Calculated properties

## Pm-3m PbTiO3 (110) on top of I-42d CuGaS2 (101)
r2SCAN+rVV10 with HSE06 band edges results
valence offset (film less substrate): -1.43 eV
conduction offset (film less substrate): -0.911 eV

## P-3m1 La2O2Se (0001) on top of R-3c Al2O3 (0001)
r2SCAN+rVV10 with HSE06 band edges results
valence offset (film less substrate): 1.93 eV
conduction offset (film less substrate): -3.00 eV

## R-3m GeSb2Te4 (0001) on top of F-43m SiC (100), lattice match 2
r2SCAN+rVV10 with HSE06 band edges results
valence offset (film less substrate): 2.13 eV
conduction offset (film less substrate): 0.131 eV

## P2/c MgWO4 (010) on top of P2/c ScTaO4 (010)
r2SCAN+rVV10 with HSE06 band edges results
valence offset (film less substrate): -0.479 eV
conduction offset (film less substrate): -1.46 eV

## Pnna GeAsSe (001) on top of F-43m AlSb (110)
r2SCAN+rVV10 with HSE06 band edges results
valence offset (film less substrate): -1.23 eV
conduction offset (film less substrate): -0.507 eV

## P42/nmc HfO2 (001) on top of P63mc CdSe (10-10)
r2SCAN+rVV10 with HSE06 band edges results
valence offset (film less substrate): -2.51 eV
conduction offset (film less substrate): 2.34 eV

## Fm-3m Li2Te (110) on top of F-43m BAs (110)
r2SCAN+rVV10 with HSE06 band edges results
valence offset (film less substrate): -1.52 eV
conduction offset (film less substrate): -0.359 eV

## Pnma K2SO4 (100) on top of Fd-3m Si (110), lattice match 3
r2SCAN+rVV10 with HSE06 band edges results
valence offset (film less substrate): -1.34 eV
conduction offset (film less substrate): 5.13 eV

## R-3m AgInO2 (01-12) on top of Pmn21 AgCd2GaS4 (100)
r2SCAN+rVV10 with HSE06 band edges results
valence offset (film less substrate): 0.0390 eV
conduction offset (film less substrate): -0.570 eV

## F-43m AlAs (110) on top of Pnma CsPbBr3 (010)
r2SCAN+rVV10 with HSE06 band edges results
valence offset (film less substrate): 0.455 eV
conduction offset (film less substrate): 0.767 eV

## Fm-3m LiCl (100) on top of P63/mmc MoTe2 (0001), lattice match 2
r2SCAN+rVV10 with HSE06 band edges results
valence offset (film less substrate): -2.91 eV
conduction offset (film less substrate): 3.78 eV

## Pm-3m CsBr (100) on top of Pm-3m SrTiO3 (100)
r2SCAN+rVV10 with HSE06 band edges results
valence offset (film less substrate): -0.590 eV
conduction offset (film less substrate): 1.64 eV

## Pbam PbZrO3 (011) on top of I4/mmm Bi2O2Te (112)
r2SCAN+rVV10 with HSE06 band edges results
valence offset (film less substrate): -1.82 eV
conduction offset (film less substrate): 1.51 eV

## R-3m Ba3Nb2O8 (01-15) on top of P63/mmc MoSe2 (0001), lattice match 2
r2SCAN+rVV10 with HSE06 band edges results
valence offset (film less substrate): -2.18 eV
conduction offset (film less substrate): 2.60 eV

## R-3m NaTmS2 (10-14) on top of C2/c Bi2Se3O10 (100)
r2SCAN+rVV10 with HSE06 band edges results
remark: 4f levels left out
valence offset (film less substrate): 1.90 eV
conduction offset (film less substrate): 0.379 eV

## C2221 Y3TaO7(100) on Pm-3m BaSnO3(110)
r2SCAN+rVV10 with HSE06 band edges results
valence offset (film less substrate): 0.986 eV
conduction offset (film less substrate): 3.47 eV

## P4/nmm ThOSe (001) on top of P63/mmc MoSe2 (0001), lattice match 2
r2SCAN+rVV10 with HSE06 band edges results
valence offset (film less substrate): -0.871 eV
conduction offset (film less substrate): -0.961 eV

## P63/mmc Sc2O2S(0001) on F-43m CdTe(111)B
r2SCAN+rVV10 with HSE06 band edges results
valence offset (film less substrate): -1.12 eV
conduction offset (film less substrate): 0.828 eV

## I4mm Pb2ZrTiO6 (110) [perovskite (100)] on top of P4/nmm BaZrN2 (001)
r2SCAN+rVV10 with HSE06 band edges results
valence offset (film less substrate): -0.774 eV

## R-3m Th3N4(0001) on P63mc ZnS(0001)A [4H polytype]
r2SCAN+rVV10 with HSE06 band edges results
valence offset (film less substrate): 0.404 eV
conduction offset (film less substrate): -0.803 eV

## P42/mnm GeO2 (100) on top of R-3m Sb2Te2Se (0001)
r2SCAN+rVV10 with HSE06 band edges results
valence offset (film less substrate): -4.00 eV
conduction offset (film less substrate): -0.455 eV

## P21 HfZrO4 (10-2) [ferroelectric hafnia (210)] on top of C2/c Ta2O5 (100)
r2SCAN+rVV10 with HSE06 band edges results
valence offset (film less substrate): 0.679 eV
conduction offset (film less substrate): 1.71 eV

## F-43m CdSe(110) on Cmcm CaPtO3(110)
r2SCAN+rVV10 with HSE06 band edges results
valence offset (film less substrate): -0.372 eV
conduction offset (film less substrate): -2.09 eV

## Fm-3m RbCl (110) on top of I-42d AgInS2 (110)
r2SCAN+rVV10 with HSE06 band edges results
valence offset (film less substrate): -2.66 eV
conduction offset (film less substrate): 2.18 eV

## R-3m CuGaO2(01-12) on Fm-3m GeTe(100)
r2SCAN+rVV10 with HSE06 band edges results
valence offset (film less substrate): -1.17 eV
conduction offset (film less substrate): 0.990 eV

## I-42d AgInS2 (110) on top of P4/nmm PrOI (001)
r2SCAN+rVV10 with HSE06 band edges results
remark: 4f levels left out
valence offset (film less substrate): 0.827 eV
conduction offset (film less substrate): -2.04 eV

## P21 HfZrO4 (10-2) [ferroelectric hafnia (210)] on top of C2/c Nb2O5 (100)
r2SCAN+rVV10 with HSE06 band edges results
valence offset (film less substrate): 0.676 eV
conduction offset (film less substrate): 2.29 eV

## F-43m NbFeSb (110) on top of Amm2 BaTiO3 (010)
r2SCAN+rVV10 with HSE06 band edges results
valence offset (film less substrate): 3.12 eV
conduction offset (film less substrate): 0.862 eV

## Pbcn AlTaO4 (001) on top of P42/mnm GeO2 (100)
r2SCAN+rVV10 with HSE06 band edges results
valence offset (film less substrate): -0.547 eV
conduction offset (film less substrate): 0.686 eV

## Fm-3m CaF2 (110) on top of Pm-3m CsBr (110)
r2SCAN+rVV10 with HSE06 band edges results
valence offset (film less substrate): -2.52 eV
conduction offset (film less substrate): 1.41 eV

## F-43m AlP (110) on top of Pmc21 ScAlN2 (010) [wurtzite (10-10)], lattice match 2
r2SCAN+rVV10 with HSE06 band edges results
valence offset (film less substrate): 1.39 eV
conduction offset (film less substrate): -0.556 eV

## P-3m1 CaMg2Sb2(10-11) on P42/mnm TiO2(100)
r2SCAN+rVV10 with HSE06 band edges results
valence offset (film less substrate): 3.10 eV
conduction offset (film less substrate): 0.902 eV